{"formula": "CoB", "sg": "Pnma, no. 62", "case": "-3% equibiaxial strain in (010)", "xc": "r2SCAN", "lowest ω_opt(Γ) (< 0 if imaginary) [1/cm]": 206.4}
{"formula": "GePb₂C₂Sn", "sg": "I-4m2, no. 119", "xc": "r2SCAN", "atomic volume [Å³ per atom]": 22.0}
{"formula": "MgHgSe2", "sg": "P3m1", "xc": "r2SCAN", "lowest ω_opt(Γ) (< 0 if imaginary) [1/cm]": 18.79}
{"formula": "Be5Co", "sg": "F-43m", "xc": "LDA", "electronic density of states near the Fermi level (within about 0.2 eV) [states/eV per atom]": 0.437}
{"formula": "Sc₅GaN₆", "sg": "Cm, no. 8", "xc": "PET-OMAD-S (machine-learned potential)", "formation energy from the elements [eV per atom]": -1.51}
{"formula": "Y₂CuZn", "sg": "P4/mmm, no. 123", "xc": "PBEsol", "formation energy from the elements [eV per atom]": -0.28}
{"formula": "RuCuBi₂O₆", "sg": "R3, no. 146", "xc": "PET-OMat-S (machine-learned potential)", "remark": "not the ground state", "lowest ω_opt(Γ) (< 0 if imaginary) [1/cm]": 84.54}
{"formula": "GaIn₄As₃P₂", "sg": "R3m, no. 160", "case": "pressure: 2 GPa", "xc": "PBE0", "atomic volume [Å³ per atom]": 25.4}
{"formula": "Sn₇Ge₄Si", "sg": "P3m1, no. 156", "xc": "r2SCAN", "remark": "without LO-TO splitting", "ω_max(Γ) [1/cm]": 323}
{"formula": "Cu₃RhAl₄", "sg": "Im-3m, no. 229", "xc": "PET-OMat-S (machine-learned potential)", "remark": "doubtful: the cell and its end members may not have kept one structure", "ΔH_mix relative to RhAl (Pm-3m) and CuAl (Pm-3m) [meV/atom]": -39.23}
{"formula": "Y₅Zn", "sg": "P4/mmm, no. 123", "xc": "PBEsol", "(ρλ)_ab [10⁻¹⁶ Ω m²]": 13.68, "c-axis resistivity scaling figure of merit (ρ_0λ) [10⁻¹⁶ Ω m²]": 35.47, "VRH Poisson's ratio": 0.248, "aggregate compressional wave velocity V_P [km s⁻¹]": 4.060, "polycrystalline transverse sound velocity [km s⁻¹]": 2.351, "θ_D^el [K]": 256.0}
{"formula": "Ni₂AuSn", "sg": "Fm-3m, no. 225", "xc": "PBEsol", "c44 [GPa]": 75.92, "VRH Poisson's ratio": 0.416}
{"formula": "SrPdAuSi₂", "sg": "F222, no. 22", "xc": "LDA", "atomic volume [Å³ per atom]": 18.3}
{"formula": "Au₂SiS₃", "sg": "Cc, no. 9", "xc": "r2SCAN", "direction-averaged hole mass m_h (harmonic mean) [m_e]": 0.698}
{"formula": "La₂YO₃", "sg": "P-3m1, no. 164", "xc": "r2SCAN", "atomic volume [Å³ per atom]": 16.0}
{"formula": "HfMnPdRh", "sg": "F-43m", "xc": "SCAN", "electronic density of states near the Fermi level (within about 0.2 eV) [states/eV per atom]": 0.615, "average Fermi velocity [10⁵ m/s]": 5.082, "spin polarization around the Fermi energy [%]": 4.34, "max. atomic spin moment m_s [μ_B]": 4.164}
{"formula": "HfZrN₂O", "sg": "I4mm, no. 107", "xc": "LDA", "remark": "doubtful", "average electron effective mass [m_e]": 0.31}
{"formula": "BaSrPF", "sg": "P4/nmm, no. 129", "xc": "r²SCAN+D4", "calculated E_gap [eV]": 1.69}
{"formula": "NbTiSi", "sg": "Fmmm, no. 69", "xc": "PBEsol", "electronic density of states near the Fermi level (within about 0.2 eV) [states/eV per atom]": 0.689, "shear modulus (VRH average) [GPa]": 116.2, "E_Hill [GPa]": 285.5, "direction-averaged Drude plasma frequency [eV]": 3.657, "ρ_0λ averaged over transport directions [10⁻¹⁶ Ω m²]": 13.45, "VRH Poisson's ratio": 0.229}
{"formula": "ordered Sn₀.₂Ge₀.₁Si₀.₇", "sg": "Imm2, no. 44", "xc": "SCAN+rVV10", "remark": "doubtful: it includes the strain energy of another functional's geometry", "formation energy from the elements [eV per atom]": 0.11}
{"formula": "Mg₂ZnNi", "sg": "P4/mmm, no. 123", "xc": "r2SCAN", "c-axis resistivity scaling figure of merit (ρ_0λ) [10⁻¹⁶ Ω m²]": 9.201}
{"formula": "Hf₂MoSiC₄", "sg": "P3m1, no. 156", "case": "+1.5% [1-100] uniaxial strain", "xc": "HSE06", "electronic density of states near the Fermi level (within about 0.2 eV) [states/eV per atom]": 0.199, "E_strained − E_unstrained [meV/atom]": 1.538, "uniaxial stress (+ tensile, − compressive) [GPa]": 2.628}
{"formula": "PdAs₂", "sg": "C2/c, no. 15", "xc": "DD-RSH-CAM", "calculated E_gap [eV]": 0.77}
{"formula": "CuF₃", "sg": "C2/m, no. 12", "case": "-2.4% (001) biaxial strain, out-of-plane dimension fixed", "xc": "HSE06+D3(BJ)", "calculated E_gap [eV]": 3.81}